crystal	symmetry	functional	formation energy [eV/atom]
gallium germanide (Ga7Ge2)	P-1	DFT-r2SCAN	0.02
BaNiSe2O8	R-3	r2SCAN+U	-1.46
copper gold oxide (Cu2Au2O3)	I4_1/amd	r2SCAN+rVV10	-0.45
TbInSb2	P3m1	r2SCAN+rVV10	-0.78
WCr2	I4/mmm	DFT-r2SCAN	0.18
nickel monophosphide	Pbca	r2SCAN+rVV10	-0.48
Y9C	P63/mcm	DFT-r2SCAN	-0.09
manganese iron oxide (MnFeO3)	R3	DFT-r2SCAN	-1.87
molybdenum telluride (Mo4Te3)	Cccm	r2SCAN+rVV10	0.01
yttrium vanadium molybdenum oxide (Y2VMoO6)	R3	r2SCAN+U	-3.07
barium nickel aluminum nitride (Ba2NiAlN3)	Pca2_1	DFT-r2SCAN	-0.87
intermetallic Co3Rh5	P-6m2	DFT-r2SCAN	0.01